## PdEu₂Si₃ (space group P6/mmm)
r2SCAN results
ρλ product along the least favorable axis: 34.3 ×10⁻¹⁶ Ω m²
spin polarization of the current: -14 %

## PdMo₂Hf₃ (space group Cmmm)
r2SCAN results
ρλ product along the least favorable axis: 11.1 ×10⁻¹⁶ Ω m²